Li5Lu5Mg2O12 (Pmma) by r2SCANh -> E_form -3.14 eV/atom
LiCr2H6 (P42/mnm) by r2SCAN -> magnetization M 0.00 μ_B/atom
Rb2Pb2O3 (R32) by DD-r2SCANH with spin-orbit coupling -> calculated VBM–CBM gap 2.49 eV
Ca4MnO5 (P21/m) by r2SCAN+U -> largest atomic magnetic moment 4.32 μ_B, net magnetization 0.00 T, energy change from FM to the most stable non-FM ordering -5 meV per magnetic atom